NbRuCo4 in F-43m
functional: LDA
magnetization M: 0.57 μB/atom

Pd8Sn2Bi in C2/m
functional: r2SCAN
V/N: 17.0 Å³/atom